Computed values

At the r2SCAN level, the In 3d core level of delta-InNi (reference: indium, in space group 139) shows a binding energy relative to the Fermi level of 443.88 eV, a ΔBE of -0.02 eV, an initial-state shift of -0.10 eV and a relaxation contribution to the binding energy shift of 0.08 eV.
According to r2SCAN, the Ti 2p core level of ZrTi3N4 (Pm-3m) (reference: titanium, in space group 194) has a binding energy relative to the Fermi level of 454.75 eV, a ΔBE of 0.95 eV, an initial-state shift of 1.22 eV and a relaxation contribution to the binding energy shift of -0.27 eV.
At the r2SCAN level, the Si 2p core level of Co$_3$NiSi$_8$ (Pm$\bar{3}$m) (reference: silicon, in space group 227) shows a binding energy relative to the Fermi level of 99.32 eV, a ΔBE of 0.53 eV, an initial-state shift of 0.76 eV and a relaxation contribution to the binding energy shift of -0.23 eV.
According to r2SCAN, the In 3d core level of D022 InPd$_3$ (reference: indium, in space group 139) has a binding energy relative to the Fermi level of 443.54 eV, a ΔBE of -0.36 eV, an initial-state shift of -0.55 eV and a relaxation contribution to the binding energy shift of 0.19 eV.
According to HSE06, the Zr 3d5/2 core level of Zr3O (R-3c) has a binding energy relative to the Fermi level of 178.24 eV.
At the r2SCAN level, the Y 3d core level of Pd$_5$Y$_3$ (Cmcm) (reference: yttrium, in space group 194) shows a binding energy relative to the Fermi level of 156.24 eV, a ΔBE of 0.44 eV, an initial-state shift of 0.00 eV and a relaxation contribution to the binding energy shift of 0.44 eV.
At the r2SCAN level, the Tl 4f core level of Pb$_2$Pt$_3$TlYb$_3$ (Amm2) (reference: thallium, in space group 194) shows a binding energy relative to the Fermi level of 117.53 eV, a ΔBE of -0.27 eV, an initial-state shift of -0.07 eV and a relaxation contribution to the binding energy shift of -0.20 eV.
At the r2SCAN level, the Ge 3d core level of BaAlGeF (P4/nmm) (reference: germanium, in space group 227) shows a binding energy relative to the Fermi level of 28.17 eV, a ΔBE of -1.19 eV, an initial-state shift of -1.06 eV and a relaxation contribution to the binding energy shift of -0.12 eV.
At the r2SCAN level, the Zr 3d core level of beta-ZrSi (Cmcm) (reference: zirconium, in space group 194) shows a binding energy relative to the Fermi level of 179.00 eV, a ΔBE of 0.20 eV, an initial-state shift of 0.03 eV and a relaxation contribution to the binding energy shift of 0.17 eV.
According to r2SCAN, the Ga 2p core level of Y5Co5Ga (Cmcm) (reference: gallium, in space group 64) has a binding energy relative to the Fermi level of 1115.67 eV, a ΔBE of -0.73 eV, an initial-state shift of -0.63 eV and a relaxation contribution to the binding energy shift of -0.10 eV.
According to HSE06, the Ca 2p3/2 core level of CaLaPd (I4mm) has a binding energy relative to the Fermi level of 345.25 eV.
At the r2SCAN level, the C 1s core level of C$_5$HfTa$_5$ (C2/m) (reference: graphite, in space group 194) shows a binding energy relative to the Fermi level of 282.63 eV, a ΔBE of -1.77 eV, an initial-state shift of -0.58 eV and a relaxation contribution to the binding energy shift of -1.19 eV.
At the HSE06 level, the Rh 3d5/2 core level of CsCl-type InRh (Pm$\bar{3}$m) shows a binding energy relative to the Fermi level of 304.87 eV.
At the HSE06 level, the B 1s core level of hexagonal niobium diboride shows a binding energy relative to the Fermi level of 188.83 eV.
According to r2SCAN, the Mg 2p core level of C14 Laves phase BaMg$_2$ (reference: magnesium, in space group 194) has a binding energy relative to the Fermi level of 49.20 eV, a ΔBE of -0.30 eV, an initial-state shift of -0.20 eV and a relaxation contribution to the binding energy shift of -0.10 eV.
According to r2SCAN, the Fe 2p core level of Fe$_3$GeZr$_2$ (P6$_3$/mmc) (reference: LaFePO, in space group 129) has a binding energy relative to the Fermi level of 707.23 eV, a ΔBE of 0.43 eV, an initial-state shift of 0.32 eV and a relaxation contribution to the binding energy shift of 0.12 eV.